Simulation summary

the reaction HfH(cyclo[CCHCHCHCH])(NH)Cl* → Hf(cyclo[CCHCHCHCH])(NH)Cl* + H* on HfN(100) was studied in non-spin-polarized r²SCAN+rVV10//rev-vdW-DF2 in VASP (remark: the same calculation in rev-vdW-DF2 missed its lab check; these minima needn't be the lowest), where its forward barrier from the local minimum just before the transition state equals 0.636 eV and its reverse barrier from the local minimum just after the transition state equals 0.042 eV.
the reaction NH* → H* + N* on Ni2Al3(10-11) was studied in non-spin-polarized r²SCAN+rVV10//rev-vdW-DF2 in VASP (remark: the same calculation in rev-vdW-DF2 missed its lab check; these minima needn't be the lowest), where its forward barrier from the local minimum just before the transition state equals 1.504 eV and its reverse barrier from the local minimum just after the transition state equals 1.886 eV.